Simulation summary

1. Ir3WO8 (#71): SevenNet-l3i5 (machine-learned potential) lowest zone-center optical phonon frequency (negative if imaginary) 107.4 1/cm
2. Ta3N2 (#167): HSE06 lowest zone-center optical phonon frequency (negative if imaginary) 119.0 1/cm